TaPt (space group P4/nmm) by DFT-PBEsol => lowest optical phonon frequency at Γ (imaginary shown as negative) 114.2 cm^-1
Y2ZrN3 (space group P-3m1) by DFT-PBEsol => bulk resistivity × MFP, basal plane 14.75 10⁻¹⁶ Ω m², ρλ along the c-axis 25.15 10⁻¹⁶ Ω m², Hill-averaged Poisson ratio 0.208, longitudinal sound velocity v_l (polycrystalline) 7.857 km/s, transverse sound velocity v_t of the polycrystalline aggregate 4.771 km/s, θ_D^el 662.6 K
ScAgGa (space group P-6m2), -0.75% axial strain in the [1-100] direction by DFT-r2SCAN => unit-cell edge length a 4.442 Å, lattice parameter c 3.203 Å, calculated density 6.719 g cm⁻³, average nearest-neighbor distance 2.715 Å, minimum first-shell distance around Ga 2.565 Å, longest Ga bond length in the first coordination shell 2.574 Å
V2NSb (space group P63/mmc) by DFT-PBEsol => second-order elastic constant C33 274.1 GPa, second-order elastic constant C44 20.60 GPa, Hill-averaged Poisson ratio 0.404, longitudinal sound velocity v_l (polycrystalline) 5.014 km/s, transverse sound velocity v_t of the polycrystalline aggregate 2.015 km/s, θ_D^el 288.7 K
MoFe3Si2 (space group P4/mmm) by DFT-PBEsol => second-order elastic constant C33 432.6 GPa, second-order elastic constant C44 168.7 GPa, Hill-averaged Poisson ratio 0.271, longitudinal sound velocity v_l (polycrystalline) 7.708 km/s, transverse sound velocity v_t of the polycrystalline aggregate 4.321 km/s, θ_D^el 644.5 K
SiSn (space group P-6m2), +2% biaxial strain in the (0001) plane, other dimensions held by DFT-r2SCAN => average nearest-neighbor distance 2.513 Å, minimum first-shell distance around Si 2.384 Å, longest Si bond length in the first coordination shell 2.641 Å
TaZr2Te6 (space group P-3m1) by rVV10 (remark: without LO-TO splitting) => highest Γ-point phonon frequency 219 cm^-1
Sb4AlNAs4 (space group I-4), +1% strain along [110], no Poisson relaxation by DFT-HSE06 (remark: doubtful) => calculated bandgap 0.33 eV